Computed values

With r²SCAN, we obtain for an O atom (bonded to 2 In and 1 Ga; 3.23 Å from the defect) at an O vacancy (charge 0; the missing O was bonded to 1 In and 2 Zn; nearest metals Zn at 1.6 Å, In at 1.8 Å, Zn at 2.1 Å, Zn at 3.8 Å and In at 4.0 Å) in amorphous InGaZnO4 of low density (5.24 g/cm³) (remark: not checked against measurements; a learned potential made the glass; with the core hole its sign may differ) an initial-state O 1s core-level shift (CLS) from the mean O binding energy in the defect-free film of 0.21 eV and an O 1s binding energy shift in the initial-state approximation, relative to the same atom without the defect of 0.35 eV.